Computed values

| compound | symmetry | system | functional | remark | result |
|---|---|---|---|---|---|
| KRbMn2O3 | R-3m, rhombohedral | - | vdW-DF-C09 | not the ground state | net moment 1.11 μB per atom |
| GaAlAsSb | R3m, rhombohedral | (0001) plane strained biaxially by +2%, remaining dimensions unchanged | PET-OMat-S (machine-learned potential) | without LO-TO splitting | top optical phonon 336 cm⁻¹ |
| GaAl | C2/m, monoclinic | +1% (001) biaxial strain | DFT-r2SCAN | - | mean Fermi velocity 13.53 10⁵ m/s; energy relative to the unstrained cell 1.514 meV/atom; mean in-plane stress, positive in tension 1.420 GPa |
| θ-CuGa2 | P4/mmm | - | DFT-PBEsol | without LO-TO splitting | top optical phonon 257 cm⁻¹ |